Calculated properties

With PET-OMAD-S (machine-learned potential), we obtain for ordered Hf0.5Ti0.5B2 (P6/mmm) a Voigt–Reuss–Hill shear modulus of 230.5 GPa, an E_Hill of 515.5 GPa, an elastic constant C11 of 583.9 GPa, an elastic constant C12 of 45.64 GPa, an elastic constant C13 of 95.11 GPa and an elastic constant C33 of 401.9 GPa.
With MACE-MPA-0 (machine-learned potential), we obtain for Ti2AuC (R-3m) a Voigt–Reuss–Hill shear modulus of 59.72 GPa, an E_Hill of 156.9 GPa, an elastic constant C11 of 224.8 GPa, an elastic constant C12 of 89.76 GPa, an elastic constant C13 of 98.82 GPa and an elastic constant C33 of 240.9 GPa.
Calculations on BaSb2Bi (C2/m) with PET-OMat-S (machine-learned potential) yield a Voigt–Reuss–Hill shear modulus of 11.65 GPa, an E_Hill of 30.59 GPa, a highest zone-center phonon frequency of the computed cell of 146.1 1/cm, a Voigt-Reuss-Hill Poisson ratio ν_VRH of 0.313, an aggregate compressional wave velocity V_P of 2.569 km/s and a S-wave velocity of the polycrystalline material of 1.341 km/s.
Calculations on Ba4SrAu2S7O (Cm) with MACE-MPA-0 (machine-learned potential) yield a Voigt–Reuss–Hill shear modulus of 15.57 GPa, an E_Hill of 40.98 GPa, a highest zone-center phonon frequency of the computed cell of 492.1 1/cm, an energy of mixing ΔE_mix (reference states: Ba4SrAu2O8 and Ba4SrAu2S8, both in space group I4/mmm) of 21.41 meV atom⁻¹, a Voigt-Reuss-Hill Poisson ratio ν_VRH of 0.316 and an aggregate compressional wave velocity V_P of 3.337 km/s.